Simulation summary

HSE06 gives rhombohedral HfLa2SrO6 (R-3) a calculated direct band gap of 5.787 eV.
evGW0@r²SCAN gives rhombohedral KPF6 (potassium hexafluorophosphate) (R-3) (+3.6% [0001]/[11-20] shear strain) (remark: doubtful: the cell may not be fully relaxed) a calculated direct band gap of 13.17 eV.
HSE06 gives trigonal Ga2In4P5As (P3m1) (uniaxial strain ε = +4.5% along [1-100]) a calculated direct band gap of 0.640 eV, an energy difference ΔE with respect to the unstrained lattice of 15.30 meV per atom and a σ_uniaxial (tensile > 0) of 5.052 GPa.
HISS predicts that monoclinic C4H4N8O2 (P21/c) (uniaxial strain ε = -1.2% along [001]) has a calculated direct band gap of 4.118 eV and a hole effective mass (harmonic mean over directions) of 3.058 m_e.
AM05 gives monoclinic Cd6S2SeTe3 (Cm) (+1% biaxial strain parallel to (001)) a calculated direct band gap of 0.486 eV.
HSE06 gives SnZrTiSe6 (Cm) a calculated direct band gap of 1.198 eV.
PBEsol predicts that tetragonal GeHfO3 (P4mm) has a calculated direct band gap of 2.385 eV.
r2SCAN predicts that α-boric oxide (P3121) (uniaxial strain ε = +3% along [0001]) has a calculated direct band gap of 7.545 eV.
PBEsol gives tetragonal Pb2OF2 (P42/nmc) a calculated direct band gap of 2.942 eV.
HSE06+D3 predicts that orthorhombic SO2 (sulfur(IV) oxide) (Aea2) (uniaxial strain ε = -0.8% along [100]) has a calculated direct band gap of 5.160 eV and a median energy of optical excitations of 11.67 eV.
DD-r²SCANH+SOC gives monoclinic C5H3BrOS (P21/c) a calculated direct band gap of 5.258 eV.
HSE06 predicts that orthorhombic LiTaO3 (lithium metatantalate) (Pnma) has a calculated direct band gap of 4.155 eV. Experiment gives LiTaO3 (R3c) a smallest direct gap of 4.9 eV (298 K).